Calculated properties

When hexagonal ordered InSb0.5As0.5 [P-6m2] is calculated with DFT (LDA), the DOS within ~0.4 eV of EF is 0.471 states/eV per atom.